DFT results

When InAg2 in C2/c is calculated with r2SCAN, the density of states N(E) averaged over approximately E_F ± 0.4 eV is 0.269 states/eV per atom.
We ran PBEsol+SOC on Co6VTiSc4 in C2/m and found that its density of states N(E) averaged over approximately E_F ± 0.4 eV is 0.839 states/eV per atom and its largest orbital moment magnitude on any atom is 0.034 μB.
We ran AM05 on L10 NiMn in P4/mmm and found that its density of states N(E) averaged over approximately E_F ± 0.4 eV is 1.041 states/eV per atom and its largest single-site spin moment (m_max) is 3.170 μB.
When ordered La3Al0.5In0.5C in Fm-3m is calculated with LDA (VWN), the density of states N(E) averaged over approximately E_F ± 0.4 eV is 0.837 states/eV per atom.
We ran LDA on Cu10SnGe in C2/m and found that its density of states N(E) averaged over approximately E_F ± 0.4 eV is 0.286 states/eV per atom.
We ran BEEF-vdW on Mg2Ta2IBr7 in Cm and found that its density of states N(E) averaged over approximately E_F ± 0.4 eV is 0.399 states/eV per atom.
When TiZn5 in P2/m is calculated with LDA, the density of states N(E) averaged over approximately E_F ± 0.4 eV is 0.464 states/eV per atom.
When Mn2Co3RuSn2 in Fmmm is calculated with r2SCAN, the density of states N(E) averaged over approximately E_F ± 0.4 eV is 0.737 states/eV per atom, the spin polarization P close to the Fermi level is 0.88 %, the maximum zone-centre vibrational frequency of the computational cell is 292.6 cm⁻¹, the largest single-site spin moment (m_max) is 3.655 μB and the E_mix (ref. MnCo2Sn and MnRu2Sn, both P4/mmm) is 35.67 meV per atom.
When TaVPd10 in C2/m is calculated with HSE06, the density of states N(E) averaged over approximately E_F ± 0.4 eV is 0.345 states/eV per atom, the spin polarization P close to the Fermi level is 8.92 % and the largest single-site spin moment (m_max) is 1.965 μB.
We ran r2SCAN on CuS in F-43m and found that its density of states N(E) averaged over approximately E_F ± 0.4 eV is 0.756 states/eV per atom and its maximum zone-centre vibrational frequency of the computational cell is 303.2 cm⁻¹.
When famatinite-type Cu3AsSe4 is calculated with rev-vdW-DF2, the density of states N(E) averaged over approximately E_F ± 0.4 eV is 0.384 states/eV per atom.
When Ir3Fe in P63/mmc is calculated with r2SCAN (remark: not the ground state), the density of states N(E) averaged over approximately E_F ± 0.4 eV is 0.903 states/eV per atom, the spin polarization P close to the Fermi level is 40.30 %, the maximum zone-centre vibrational frequency of the computational cell is 224.4 cm⁻¹ and the largest single-site spin moment (m_max) is 3.163 μB.
When SnTi2ZrS8 in P2/m (+1.5% biaxial strain in the (001) plane, other dimensions held) is calculated with LDA, the density of states N(E) averaged over approximately E_F ± 0.4 eV is 0.188 states/eV per atom.
We ran vdW-DF3-opt2 on TlWOI4 in C2/m and found that its density of states N(E) averaged over approximately E_F ± 0.4 eV is 0.533 states/eV per atom.
We ran optPBE-vdW on SnTiHf2Se8 in C2/m and found that its density of states N(E) averaged over approximately E_F ± 0.4 eV is 0.253 states/eV per atom.
When Ni3Ga2In in P4/mmm is calculated with r²SCAN+rVV10, the density of states N(E) averaged over approximately E_F ± 0.4 eV is 0.404 states/eV per atom.
We ran LDA on Pb3GeSe8 in P2/m and found that its density of states N(E) averaged over approximately E_F ± 0.4 eV is 0.584 states/eV per atom.
We ran AM05 on MgCdSc8Zr2 in I4/mmm and found that its density of states N(E) averaged over approximately E_F ± 0.4 eV is 1.460 states/eV per atom.
We ran HSE06 on Al3AuFeMn in I4/mmm (remark: doubtful: it relaxed to a cell whose proportions differ from the given one's by over 8%) and found that its density of states N(E) averaged over approximately E_F ± 0.4 eV is 0.211 states/eV per atom, its spin polarization P close to the Fermi level is -23.93 % and its largest single-site spin moment (m_max) is 3.790 μB.
We ran TASK on Al2La2S in C2/m and found that its density of states N(E) averaged over approximately E_F ± 0.4 eV is 0.327 states/eV per atom.
When Ir5Re in Cmmm is calculated with LDA, the density of states N(E) averaged over approximately E_F ± 0.4 eV is 0.770 states/eV per atom.
We ran LAK on Cu2CaSi2N in Fmmm and found that its density of states N(E) averaged over approximately E_F ± 0.4 eV is 0.261 states/eV per atom.
We ran PBEsol on Al2MoFe3 in P3m1 and found that its density of states N(E) averaged over approximately E_F ± 0.4 eV is 0.778 states/eV per atom, its spin polarization P close to the Fermi level is -5.34 %, its Voigt–Reuss–Hill shear modulus is 70.11 GPa, its E_VRH is 186.2 GPa, its maximum zone-centre vibrational frequency of the computational cell is 442.1 cm⁻¹ and its largest single-site spin moment (m_max) is 2.108 μB.
When rock-salt HfN is calculated with r²SCAN+SOC, the density of states N(E) averaged over approximately E_F ± 0.4 eV is 0.289 states/eV per atom.